DFT results

According to LAK on r2SCAN geometries, an O atom (bonded to 3 Ga; 2.69 Å from the defect) at an O vacancy holding one H (charge -1; as H on metal; the missing O was bonded to 2 Ga and 2 Zn; nearest metals Zn at 1.3 Å, Zn at 1.6 Å, Ga at 2.3 Å, In at 2.8 Å and Ga at 3.2 Å) in melt-quenched amorphous InGaZnO4 (quench rate 3 K/ps) (remark: such values missed their lab check; a learned potential made the glass; it may ionize in a larger cell; metals trap two of the electrons, and in HSE06 such forms are almost never as stable as charge +1) has a quadrupole coupling C_Q of ¹⁷O of 5.48 MHz.
At the harmonic transition-state theory on RPBE//rev-vdW-DF2 level, the reaction MoCl2* → MoCl* + Cl* on Si-terminated Mo3Si(110) shows a log10 of the forward rate constant in s⁻¹ (200 °C) of 11.7, a log10 of the forward rate constant in s⁻¹ (300 °C) of 11.9, a log10 of the forward rate constant in s⁻¹ (400 °C) of 12.1 and a log10 of the backward rate constant in s⁻¹ (300 °C, per site at unit coverages) of 10.8.
At the r2SCAN+rVV10 level, polar orthorhombic ZrO2 (space group Pca2_1) with compensating V_O on 1.56% of O sites and Al on 6.25% of cation sites, the dopants filling adjacent cation planes normal to the b axis in turn (Zr30Al2O63 supercell, zero stress) shows a mean static permittivity (at fixed strain) of 26.9, a static permittivity along the long axis a (at fixed strain) of 20.1, a static permittivity along b (at fixed strain) of 27.8 and a static permittivity along the polar axis c (at fixed strain) of 32.9.
According to harmonic transition-state theory on rev-vdW-DF2, the bond scission of adsorbed CHC(C)CHCHC that gives CHCHC* and CHCC* on the Si-terminated (111) surface of NiSi2 (remark: this method missed its lab check on barriers; the surface itself rearranges) has a log10 of the forward rate constant in s⁻¹ (200 °C) of 2.7, a log10 of the forward rate constant in s⁻¹ (300 °C) of 4.5, a log10 of the forward rate constant in s⁻¹ (400 °C) of 5.8 and a log10 of the backward rate constant in s⁻¹ (300 °C, per site at unit coverages) of 8.6.
According to rev-vdW-DF2, a cluster of 2 Ag atoms on the 2×1-reconstructed Si(100) surface with one H adsorbed on each dimer atom (non-reacted adsorption configuration) (remark: the same calculation in r2SCAN+rVV10 missed its lab check) has an energy of the heaped or upright form less the flat-lying form of 0.18 eV.
According to r²SCAN, hcp Ru(11-20) with one adsorbed Ru atom per cell (cell cross-section parallel to the surface: 80 Å²) has a mean Ru-Ru bond length between added atoms and the substrate of 2.55 Å.
At the r2SCAN+rVV10 level, the etch step *Zr + *OH + HF(g) → *Zr-F + H2O(g) (HF turning OH into H2O) on hydroxylated monoclinic ZrO2(-111), with 2.3 terminal OH, 2.3 bridging OH and 2.3 H2O per nm² (simulation cell of 1.33 nm²) shows a highest occupied level of the slab (before the step, relative to vacuum) of -6.65 eV, a lowest unoccupied level of the slab (before the step, relative to vacuum) of -2.17 eV, a highest occupied level of the slab (after the step, with any gaseous product gone, relative to vacuum) of -6.66 eV and a lowest unoccupied level of the slab (after the step, with any gaseous product gone, relative to vacuum) of -2.21 eV.
At the r2SCAN+rVV10 level, benzaldehyde adsorbed on hydroxylated monoclinic HfO2(-111), with 2.3 terminal OH and 2.3 bridging OH per nm² (intact molecule, surface coverage 0.76 nm^-2) shows a net Bader charge on the adsorbate of 0.05 e and a vacuum level shift on adsorption of -0.90 eV.
At the ωB97M-V//ωB97X-D3(BJ) level, the electron-induced dipolar dissociation of gaseous CF3CH=CHF into F⁻ and CHFCHCF2⁺ (parent molecule: (E)-1,3,3,3-tetrafluoropropene) (remark: not checked against measurements) shows a thermochemical threshold energy at 0 K of 9.14 eV.
According to r2SCAN-D4//ωB97X-D3(BJ), the post-reactive complex for MoOF4 + Si(NH2)3 → MoOF3 + SiF(NH2)3 (gas phase) (doublet; second reactant: a molecular model of a K centre, which is a threefold Si with an unpaired electron; surface modeled: silicon nitride) (remark: not checked against measurements) has an enthalpy at 298 K relative to the separated reactants of -364.3 kJ/mol.
According to transition-state theory with Eckart tunneling on PW6B95-D3(BJ)//ωB97X-D3(BJ), gas-phase silyl group transfer between WCl5 and Si2H6 producing W(SiH3)Cl4 and SiH3Cl (remark: not checked against measurements; strong spin-orbit coupling is left out) has a log10 of the rate constant in cm³ molecule⁻¹ s⁻¹ (100 °C, high-pressure limit) of -28.4, a log10 of the rate constant in cm³ molecule⁻¹ s⁻¹ (200 °C, high-pressure limit) of -25.5, a log10 of the rate constant in cm³ molecule⁻¹ s⁻¹ (300 °C, high-pressure limit) of -23.5 and a log10 of the rate constant in cm³ molecule⁻¹ s⁻¹ (400 °C, high-pressure limit) of -22.2.
According to r2SCAN with HSE06 band edges, Ag on Ta's site in B-Ta2O5 (C2/c) (remark: less sure for a partly filled d or f shell; the host's gap is unsure) has a transition level above valence band (-2/-3) of 2.17 eV, a transition level below conduction band (-2/-3) of 2.57 eV, a transition level above valence band (-3/-4) of 3.00 eV and a transition level below conduction band (-3/-4) of 1.74 eV.
At the r2SCAN+rVV10 level, fluorine ad-atom on a free-standing SnO sheet one layer thick (remark: such values missed their lab check) shows a transition level above valence band (-1/-2) of 4.07 eV, a transition level below conduction band (-1/-2) of -0.65 eV, a transition level relative to the vacuum level (-1/-2) of -1.78 eV, a transition level above valence band (+1/-1) of 1.12 eV, a transition level below conduction band (+1/-1) of 2.30 eV and a transition level relative to the vacuum level (+1/-1) of -4.73 eV.
At the rev-vdW-DF2 on r2SCAN+rVV10 geometries level, Au single atom on defective free-standing 1H-MoSe2 monolayer with a seven-atom vacancy (1 Mo + its 6 Se neighbours) (remark: the same calculation in r2SCAN+rVV10 missed its lab check; the empty opening is metastable) shows a binding energy (at its deepest site, against the free atom, positive if bound) of 4.98 eV and an energy relative to an adatom on the pristine sheet (at its deepest site) of -4.04 eV.
At the ωB97M-V/SMD//B3LYP-D4 level, the aqueous cleavage of the Si-O bond of Si(OH)-O at a corner of the cage Si4O6, whose other corners bear H (a cluster model of SiO2) by HF (extra explicit waters: 3, etchant: 1 M, mechanism: associative) (remark: this method missed its lab check) shows a gas-phase electronic part of the Gibbs energy barrier at 25 °C of -10.5 kJ/mol, a continuum solvation part of the Gibbs energy barrier at 25 °C of -2.8 kJ/mol, a zero-point part of the Gibbs energy barrier at 25 °C of 4.6 kJ/mol, a thermal enthalpy part of the Gibbs energy barrier at 25 °C of 0.0 kJ/mol and an entropic (-TΔS) part of the Gibbs energy barrier at 25 °C of 52.3 kJ/mol.
At the PBEsol ΔSCF on r2SCAN geometries level, Ni substituting for Al (Ni_Al) in sapphire (Al2O3) (charge +1, atom: O with 3 Al at 1.88 to 2.00 Å and 1 Ni at 1.90 Å, 1.9 Å from the defect) (remark: such values missed their lab check) shows a core-level O 1s binding-energy shift (relative to the perfect crystal) of 0.50 eV.
At the r²SCAN level, a vacant O site in a metal–insulator–metal structure of orthorhombic Hf0.5Zr0.5O2 and (111)-oriented TiN electrodes with 5.6 extra O atoms per square nanometer (in o-Hf0.5Zr0.5O2, 4.1 Å from the electrode surface plane at interface 1, 2 Hf + 2 Zr site coordination, areal density 6.3×10¹³ cm⁻²) (remark: one site in one model; another form of the defect shifts it differently; the oxide holds a little charge at the Fermi level; only its sign was checked against measurements) shows a shift of the electron barrier (positive if the effective work function rises) of 0.20 eV.
According to r²SCAN, the interstitial-substitutional H-P pair (P on the Cu site) in cubic Cu (Fm-3m) (4.01 Å pair in a 108-site cell, 1 host atom common to both first shells, H–Cu coordination number 6) has a change in the relaxation volume on pairing of 0.1 Å³, a largest displacement of a host atom of 0.05 Å, a Bader charge of H of -0.28 e, a shortest H-Cu distance of 1.82 Å, a Bader charge of P of -0.57 e and a shortest P-Cu distance of 2.50 Å.
According to r2SCAN on r2SCAN+rVV10 geometries, a surface N atom (bonded to 3 Si, and to Hf of the adsorbate; 1.5 Å below the adsorbate-free surface's top heavy atom) beside intact adsorbed HfF4 on amorphous Si3N4 surface with 4.3 NH2 and 4.3 NH groups per nm² (0.86 nm⁻² coverage) (remark: one small patch, and a learned potential made the glass; the surface is metastable, as it has a lower form) has a Bader charge of N (ground state) of -2.27 e and a Bader charge of N (with the core hole, counting its charge) of -1.72 e.
At the r2SCAN+rVV10 level, indium-doped wurtzite Al0.83Sc0.17N (8.33% of cation sites) (zero external stress, random alloy modelled by one Al36Sc8In4N48 SQS, no domain walls) (remark: not checked against measurements) shows a piezoelectric constant e33 of 1.84 C/m², a piezoelectric constant e31 of -0.67 C/m², a piezoelectric constant e15 of -0.32 C/m² and a piezoelectric constant e31,f of a clamped film of -1.46 C/m².
At the r2SCAN + T-matrix and Boltzmann transport level, substitutional Zn on the B site in cubic boron arsenide (BTE-RTA, T = 300 K, q = -1, n_def = 1e20 cm⁻³, carrier-phonon scattering not included) (remark: this method missed its lab check on dopants that give free carriers) shows a phonon frequency (below which 50% of the heat is carried) of 3.9 THz and a phonon mean free path (below which 50% of the heat is carried) of 210 nm.
At the r2SCAN+rVV10//rev-vdW-DF2 level, the decomposition of surface-bound MoO2Cl2 to surface-bound MoO2Cl and chlorine adatom on Mo(110) (remark: the same calculation in rev-vdW-DF2 missed its lab check; it probably has a faster way to split) shows an activation barrier from the adsorbed reactant of 0.52 eV and an energy of the transition state relative to the gas-phase reactant of -5.05 eV.
According to HSE, C on Sn's site in rutile SnO2 (P42/mnm) has a zero phonon line (electron capture at charge +1) of 1.70 eV, a relaxation energy (electron capture at charge +1) of 1.19 eV, a mean phonon energy (electron capture at charge +1) of 62 meV, a lower bound on the Huang Rhys factor (electron capture at charge +1) of 19.2 and a classical barrier to nonradiative capture (electron capture at charge +1) of 0.05 eV.
At the transition-state theory on HSE06-D3(BJ)//r2SCAN+rVV10 level, Si2H6 adsorbed on dried amorphous SiO2 with 1.4 × 10¹⁴ free OH/cm² and strained, exposed surface Si (1.45 nm² supercell, gas pressure 10 Pa) (remark: not checked against measurements; a lower, reacted state exists; one patch of a glass that a learned potential made; the slab has a lower form) shows a log10 of the equilibrium fractional coverage by the intact molecule, ignoring reactions (250 °C) of -5.9.